Computed values

AgIn₆Sr₂ [#164] by r2SCAN → incompressibility 44 GPa
GeIrRuZn [#216] by r2SCAN → incompressibility 240 GPa